DFT results

78SiO₂-22Al₂O₃ glass (mol%) was studied in a learned potential, where its density ρ equals 2.369 g/cm3, its number density of atoms equals 70.81 atoms/nm³ and its mean cationic coordination number equals 4.064. 71HfO₂·29TiO₂ glass was studied in DFT (r2SCAN) (remark: a learned potential made the glass), where its DC dielectric constant equals 21.4. Within r2SCAN with HSE06's shift, 50.9Ta₂O₅-34.3Nb₂O₅-14.8BaO glass (mol%) (remark: a learned potential made the glass) is found to have a calculated Tauc band gap of 4.40 eV and a RI at 633 nm of 2.117. Within DFT (r2SCAN), Ge₃₆Se₆₄ glass (remark: a learned potential made the glass) is found to have a DC dielectric constant of 9.20. 67HfO₂·33TiO₂ glass was studied in r2SCAN with HSE06's shift (remark: a learned potential made the glass), where its calculated Tauc band gap equals 4.28 eV and its RI at 633 nm equals 2.188. amorphous Sn56Mg21Ga16In7 oxide was studied in DFT (r2SCAN) (remark: a learned potential made the glass), where its DC dielectric constant equals 14.4. B₂₅C₄₄H₃₁ glass (2.473 g/cm3) was studied in r2SCAN+rVV10 (remark: a learned potential made the glass), where its elastic modulus equals 368 GPa, its average coordination number equals 4.24, its avg. bond length equals 1.596 Å, its formation energy per atom (E_form) equals 0.313 eV/atom and its scalar pressure equals 23 GPa. Within r2SCAN+rVV10, 55.4ZrO₂-31.6HfO₂-13Ta₂O₅ glass (mol%) (remark: a learned potential made the glass) is found to have a density ρ of 7.337 g/cm3, an elastic modulus of 140 GPa, a mean cationic coordination number ⟨CN⟩ of 6.55, an avg. bond length of 2.107 Å and a formation energy per atom (E_form) of -3.53 eV/atom. 91.9SiO₂·8.1Y₂O₃ glass was studied in r2SCAN+rVV10 (remark: a learned potential made the glass), where its density ρ equals 2.722 g/cm3, its elastic modulus equals 76.9 GPa, its mean cationic coordination number ⟨CN⟩ equals 4.28, its avg. bond length equals 1.753 Å and its formation energy per atom (E_form) equals -3.08 eV/atom. Within r2SCAN+rVV10, 73.9SnO₂·13.6In₂O₃·12.5ZnO glass (remark: a learned potential made the glass) is found to have a density ρ of 6.579 g/cm3, an elastic modulus of 118 GPa, a mean cationic coordination number ⟨CN⟩ of 5.72, an avg. bond length of 2.085 Å and a formation energy per atom (E_form) of -1.74 eV/atom. Within r2SCAN+rVV10, amorphous Y66Zr26Nb8 oxide (remark: a learned potential made the glass) is found to have a density ρ of 5.282 g/cm3, an elastic modulus of 120 GPa, a mean cationic coordination number ⟨CN⟩ of 6.42, an avg. bond length of 2.233 Å and a formation energy per atom (E_form) of -3.72 eV/atom. Within r2SCAN with HSE06's shift, amorphous As29Ge23S24Se24 (remark: a learned potential made the glass; this method failed a lab check: Tauc gap, between like materials) is found to have a calculated Tauc band gap of 1.37 eV.